First-principles data

Mg2SiO4 (Fddd) / LDA (remark: doubtful: it includes the strain energy of another functional's geometry) / formation energy: -3.12 eV per atom; vs experiment: Mg2SiO4 (Pnma): formation enthalpy = -2174 kJ/mol, or -3.2189 eV/atom (298 K)
TiSi2O6 (#5) / PBEsol / formation energy: -2.93 eV per atom
LaPdPb2Si (I4mm) / rev-vdW-DF2 / formation energy: -0.32 eV per atom
ilmenite-type ZnSiO3 (R-3) / r2SCAN / formation energy: -2.41 eV per atom; vs experiment: ZnSiO3 (phase not stated): formation enthalpy = -1260 kJ/mol (298 K)
RuPtCuAl (#47) / r2SCAN / formation energy: -0.43 eV per atom
Hf2ZnN (#63) / mBEEF (remark: doubtful: it includes the strain energy of another functional's geometry) / formation energy: -1.05 eV per atom
BaCd2PtSi (#107) / HSE06 / formation energy: -0.52 eV per atom
ZrTi3Cu4 (P4mm) / TM (remark: doubtful: it includes the strain energy of another functional's geometry) / formation energy: -0.10 eV per atom
VCr2Co6Al3 (#71) / LDA (remark: doubtful: it includes the strain energy of another functional's geometry) / formation energy: -0.30 eV per atom
NaCaCdAs (F-43m) / r2SCAN / formation energy: -0.58 eV per atom
TiNb2C2 (#166) / r2SCAN+D3(BJ)+SOC / formation energy: -0.83 eV per atom
TiCoSb (#129) / LDA (remark: doubtful: it includes the strain energy of another functional's geometry) / formation energy: -0.46 eV per atom
TlCdBiCl6 (P312) / HSE06 / formation energy: -1.14 eV per atom
phase III KNO3 / LDA / formation energy: -1.36 eV per atom; vs experiment: KNO3 (orthorhombic, Pnma): formation enthalpy = -492.8 kJ/mol (298 K)
Sr2MgCdAl8 (Immm) / BEEF-vdW / formation energy: -0.10 eV per atom
Al2Sn2Si2O11 (#2) / r2SCAN+D3(BJ) / formation energy: -2.50 eV per atom